Computed values

shorted metal-ferroelectric-metal structure of Pca2_1 Hf₀.₅Zr₀.₅O₂(001) with Cr(110) as top and bottom electrodes, 8 cation planes thick, ordered alloy, bcc Cr strained to fit the film, abrupt single-domain model, polarization counted from cubic fluorite, polarized from bottom to top, with one O moved from the film's outermost layer into the electrode at the bottom interface, one per 79 Å², neutral cell
functional: r²SCAN+rVV10
remark: this method missed its lab check; the electrode is strained by up to 5.4%
energy to move that O into the electrode: 3.04 eV

WSi₂(001)/Pca2_1-ZrO₂(001)/WSi₂(001) junction in short circuit with Si termination of both electrodes, 8 cation planes thick, tetragonal WSi2 strained to fit the film, abrupt single-domain model, polarization counted from cubic fluorite, polarized from bottom to top, with one O moved from the film's outermost layer into the electrode at the top interface, one per 53 Å², neutral cell
functional: RPBE on r²SCAN+rVV10 geometries
remark: the same calculation in r2SCAN+rVV10 missed its lab check
energy to move that O into the electrode: 4.00 eV